An O atom (bonded to 2 In and 1 Ga; 3.90 Å from the defect) at an O vacancy with one H 3.9 Å away (charge -1; as H on metal; the missing O was bonded to 2 Ga and 1 Zn; the metals nearest to the vacant site are Ga at 1.3 Å, Ga at 2.1 Å, In at 2.1 Å, Ga at 3.3 Å and Ga at 3.4 Å) in amorphous InGaZnO_x (In/Ga/Zn molar ratio 1/2/1) was studied in LAK on r2SCAN geometries (remark: such values missed their lab check; a learned potential made the glass; metals trap two of the electrons, and in HSE06 such forms are almost never as stable as charge +1), where its ¹⁷O quadrupolar coupling constant C_Q equals 5.01 MHz.
Within G0W0@ωB97X-D3(BJ)//ωB97X-D3(BJ), gaseous TiCl2(NH2)2 (name: diamidodichlorotitanium) (remark: not checked against measurements) is found to have an E_B of occupied level 7 (numbered from the HOMO, degenerate levels grouped) of 12.5 eV, an E_B of occupied level 8 (numbered from the HOMO, degenerate levels grouped) of 12.8 eV, an E_B of occupied level 9 (numbered from the HOMO, degenerate levels grouped) of 13.9 eV, an E_B of occupied level 10 (numbered from the HOMO, degenerate levels grouped) of 17.0 eV, an E_B of occupied level 11 (numbered from the HOMO, degenerate levels grouped) of 24.0 eV and an E_B of occupied level 12 (numbered from the HOMO, degenerate levels grouped) of 26.5 eV.
Within DD-r2SCAN, a nearest-neighbor Fe(Ga)–V(Ga) pair in gallium mononitride (M_tot = 5 μ_B at q = -1, M_tot = 6 μ_B at q = -2) (remark: may be a broken-symmetry spin state; the spin is unsure; from an extrapolated curve; such barriers missed their lab check, and real ones can be far lower) is found to have a height of the crossing point above the initial-state minimum in the configuration coordinate diagram, hole capture at q = -2 of 1.47 eV.
a zero-bias junction of FE HfO2(001) (Pca2_1) with Zr-terminated ZrB2(0001) on both sides (film thickness 8 cation planes, AlB2-type ZrB2 electrodes strained to the film, sharp interfaces, single domain, cubic fluorite reference for P, plane index increasing in the direction of P) was studied in r2SCAN+rVV10 (remark: not checked against measurements), where its Fermi-level density of states of cation layer 1 equals 0.074 per eV per cation, its Fermi-level density of states of cation layer 2 equals 0.0059 per eV per cation, its Fermi-level density of states of cation layer 3 equals 0.00075 per eV per cation, its Fermi-level density of states of cation layer 4 equals 0.00015 per eV per cation, its Fermi-level density of states of cation layer 5 equals 0.00089 per eV per cation and its Fermi-level density of states of cation layer 6 equals 0.017 per eV per cation.